Computed values

Q: What does r2SCAN ΔSCF on r2SCAN+rVV10 geometries give for a C atom (bonded to 2 H, O and C; one of 4 alike) of intact adsorbed Hf(OEt)4 on β-Si3N4(0001) with 6.0 NH2 and 6.0 NH per nm² (coverage 0.67 per nm²) (remark: not checked against measurements)?
A: The core-level C 1s binding-energy shift (relative to C bonded to 2 H, O and C in gaseous Hf(OEt)4) is -1.46 eV, the initial-state part of the C 1s shift (relative to C bonded to 2 H, O and C in gaseous Hf(OEt)4) is -0.47 eV and the final-state (screening) part of the C 1s shift (relative to C bonded to 2 H, O and C in gaseous Hf(OEt)4) is -0.99 eV.

Task: estimate the RPBE ΔSCF on r2SCAN+rVV10 geometries result for a C atom (in C2H6NSi; bonded to 3 H and N; one of 2 alike) of reacted SiH3(NMe2) (split into C2H7NSi (on Ru) and 2 × H (on Ru)) on Ru(0001) with a quarter monolayer of atomic oxygen adsorbed at hcp hollows in a (2×2) arrangement (surface coverage 0.99 nm⁻²) (remark: not checked against measurements; other products may be lower; the hole is probably overscreened in this small cell).
Answer: core-level C 1s binding-energy shift (relative to C bonded to 3 H and N in gaseous SiH3(NMe2), after adding the adsorbate-free surface's work function) -0.43 eV

Q: What does r2SCAN ΔSCF on HSE06 geometries give for a C atom (bonded to 1 C at 1.53 Å and 3 Si at 1.90 to 1.93 Å; 1.2 Å from the defect's centre; 1.3 Å into the 4H-SiC from the interface at the Si face (0001) of 4H-SiC) at a regular C-C bond with added H (charge 0; spin moment 1 μB; 1.0 Å into the 4H-SiC from the interface at the Si face (0001) of 4H-SiC) in a stack of SiO$_2$/4H-SiC (polar faces, model 4) (remark: atoms' shifts narrowly missed their lab check; one small model of the interface; the mean of any spin-split line; the passivant doesn't stay bonded at the defect; the named bond stays whole, and another breaks)?
A: The C 1s core-level shift relative to the mean binding energy inside defect-free 4H-SiC is 0.83 eV.

Task: estimate the r2SCAN ΔSCF on r2SCAN+rVV10 geometries result for a C atom (bonded to 2 F and C, and to Ti of the surface; one of 2 alike) of intact adsorbed hexafluorobutadiene on clean TiN(100) surface (surface coverage 0.86 nm⁻²) (remark: not checked against measurements; partly dissociated, with a bond stretched by over 18%; at best metastable, as a reacted form is lower).
Answer: binding-energy shift ΔE$_B$ of the C 1s level from that of C bound to 2 F and one C in gaseous C$_4$F$_6$ after addition of the adsorbate-free surface's work function φ -6.05 eV, initial-state component of the C 1s binding-energy shift with respect to C bonded to 2 F and another C in the free C$_4$F$_6$ molecule (vacuum-referenced by adding the adsorbate-free surface's work function) -3.04 eV and ΔBE_final-state(C 1s) relative to C bonded to 2 F and C in C$_4$F$_6$(g) after adding Φ of the adsorbate-free surface -3.01 eV

Task: estimate the r2SCAN ΔSCF on r2SCAN+rVV10 geometries result for a C atom (in C3H7Cl2Si; bonded to 2 H, C and Si) of the adsorbed product of the step O-H* + Si(nPr)Cl3 → O-Si(nPr)Cl2* + HCl on hydroxylated m-HfO$_2$($\bar{1}$11) slab with 2.3 singly coordinated and 2.3 bridge-bonded OH groups per nm² of surface (surface coverage 0.76 nm⁻²) (remark: not checked against measurements; the product may have lower forms).
Answer: core-level C 1s binding-energy shift (relative to C bonded to 2 H, C and Si in gaseous Si(nPr)Cl3) -2.14 eV, initial-state part of the C 1s shift (relative to C bonded to 2 H, C and Si in gaseous Si(nPr)Cl3) -1.06 eV and final-state (screening) part of the C 1s shift (relative to C bonded to 2 H, C and Si in gaseous Si(nPr)Cl3) -1.08 eV

Q: What does HSE06 ΔSCF on r2SCAN+rVV10 geometries give for a C atom (in C5H6F3O2; bonded to H and 2 C) of reacted trifluoroacetylacetone (enol) (turned into C5H6F3O2 (with H from the slab, on Si)) on H-covered Si(100)-p(2×1) with all dimers doubly occupied (one H per dimer Si) (surface coverage 0.85 nm⁻²) (remark: not checked against measurements; other products may be lower)?
A: The core-level C 1s binding-energy shift (relative to C bonded to H and 2 C in gaseous Htfac) is -2.02 eV.

Q: What does r2SCAN ΔSCF on r2SCAN+rVV10 geometries give for a C atom (in C3H7Cl2Si; bonded to 2 H, C and Si) of the adsorbed product of the step O-H* + Si(nPr)Cl3 → O-Si(nPr)Cl2* + HCl on SiO$_2$ (amorphous, 4.1 surface OH per nm²) (surface coverage 0.69 nm⁻²) (remark: not checked against measurements; one small patch, and a learned potential made the glass; the surface is metastable, as it has a lower form; the product may have lower forms)?
A: The core-level C 1s binding-energy shift (relative to C bonded to 2 H, C and Si in gaseous Si(nPr)Cl3) is -0.53 eV, the initial-state part of the C 1s shift (relative to C bonded to 2 H, C and Si in gaseous Si(nPr)Cl3) is 0.02 eV and the final-state (screening) part of the C 1s shift (relative to C bonded to 2 H, C and Si in gaseous Si(nPr)Cl3) is -0.55 eV.

Task: estimate the PBEsol ΔSCF on r2SCAN+rVV10 geometries result for a C atom (bonded to 3 H and N; one of 6 alike) of intact adsorbed SiH(NMe2)3 on amorphous Al$_2$O$_3$ with a surface fluorine density of 7.2 nm⁻² (surface coverage 0.90 nm⁻²) (remark: not checked against measurements; one small patch, and a learned potential made the glass; the surface is metastable, as it has a lower form).
Answer: C 1s CLS (ref.: C bonded to 3 H and N in SiH(NMe2)3 gas) 0.80 eV

Q: What does RPBE ΔSCF on r2SCAN+rVV10 geometries give for a C atom (in C2H6Ga; bonded to 3 H and Ga) of the adsorbed product of the step GaMe3 → GaMe2* + Me* on adsorbate-free Mo (110) facet (surface coverage 0.89 nm⁻²) (remark: not checked against measurements; the product may have lower forms)?
A: The E$_B$(C 1s) + Φ(adsorbate-free surface) − E$_B$(C 1s, C bonded to 3 H and Ga in gas-phase GaMe3) is -1.58 eV.

Q: What does r2SCAN ΔSCF on r2SCAN+rVV10 geometries give for a C atom (bonded to 2 H and 2 C) of intact adsorbed CpH on adsorbate-free Cu (111) facet (surface coverage 1.14 nm⁻²) (remark: not checked against measurements)?
A: The core-level C 1s binding-energy shift (relative to C bonded to 2 H and 2 C in gaseous CpH, after adding the adsorbate-free surface's work function) is -1.11 eV, the initial-state part of the C 1s shift (relative to C bonded to 2 H and 2 C in gaseous CpH, after adding the adsorbate-free surface's work function) is 1.62 eV and the final-state (screening) part of the C 1s shift (relative to C bonded to 2 H and 2 C in gaseous CpH, after adding the adsorbate-free surface's work function) is -2.73 eV.

Q: What does r2SCAN ΔSCF on r2SCAN+rVV10 geometries give for a C atom (in C2H4O; bonded to 3 H and C, and to W of the surface) of reacted acetic acid (split into C2H4O (on W) and O (on W)) on adsorbate-free W (110) facet (surface coverage 0.88 nm⁻²) (remark: not checked against measurements; other products may be lower)?
A: The binding-energy shift ΔE$_B$ of the C 1s level from that of C bound to 3 H and one C in gaseous AcOH after addition of the adsorbate-free surface's work function φ is -1.81 eV, the initial-state component of the C 1s binding-energy shift with respect to C bonded to 3 H and another C in the free AcOH molecule (vacuum-referenced by adding the adsorbate-free surface's work function) is 1.35 eV and the ΔBE_final-state(C 1s) relative to C bonded to 3 H and C in AcOH(g) after adding Φ of the adsorbate-free surface is -3.16 eV.

Task: estimate the PBEsol ΔSCF on r2SCAN+rVV10 geometries result for a C atom (in C2H6Al; bonded to 3 H and Al) of reacted AlHMe2 (split into C2H6Al (on Rh) and H (on Rh)) on adsorbate-free Rh (111) facet (surface coverage 1.01 nm⁻²) (remark: not checked against measurements; other products may be lower).
Answer: core-level C 1s binding-energy shift (relative to C bonded to 3 H and Al in gaseous AlHMe2, after adding the adsorbate-free surface's work function) -1.13 eV

Q: What does r2SCAN ΔSCF on r2SCAN+rVV10 geometries give for a C atom (bonded to 3 H and Al; one of 2 alike) of intact adsorbed AlMe2(OiPr) on p(2×2)-O/Ir(111) (0.25 ML, fcc hollow) (surface coverage 0.98 nm⁻²) (remark: not checked against measurements; at best metastable, as a reacted form is lower)?
A: The C 1s CLS (reference: C bonded to 3 H and Al in gas-phase Al(CH3)2(OiPr), work function φ of the adsorbate-free surface added) is -1.58 eV, the initial-state part of the C 1s shift (relative to C bonded to 3 H and Al in gaseous AlMe2(OiPr), after adding the adsorbate-free surface's work function) is 0.12 eV and the final-state (screening) part of the C 1s shift (relative to C bonded to 3 H and Al in gaseous AlMe2(OiPr), after adding the adsorbate-free surface's work function) is -1.70 eV.

Q: What does HSE06 ΔSCF on r2SCAN geometries give for Si$_{C}$ in diamond (carbon) (charge 0, atom: C with 3 C at 1.52 Å and 1 Si at 1.72 Å, 1.7 Å from the defect) (remark: such values missed their lab check; r2SCAN's shift here is over 100% off that measured for like bonds)?
A: The C 1s BE shift vs. pristine crystal is -1.23 eV.

Q: What does PBEsol ΔSCF on r2SCAN+rVV10 geometries give for a C atom (bonded to H and 2 C; one of 3 alike) of intact adsorbed pyridine on clean NiAl(110) surface (surface coverage 1.08 nm⁻²) (remark: not checked against measurements; a charge-transfer final state, so the main line may lie higher)?
A: The core-level C 1s binding-energy shift (relative to C bonded to H and 2 C in gaseous pyridine, 1.39 and 1.39 Å from its heavy neighbours, after adding the adsorbate-free surface's work function) is -0.90 eV.